Simulation summary

1. Zn at a Σ = 11 (113)[1-10] symmetric tilt GB in body-centred cubic Mo, 1 solute atom per 0.99 nm²: r2SCAN (remark: this method missed its lab check) segregation energy from a substitutional site in bulk Mo (negative if bound) (most stable site) -0.72 eV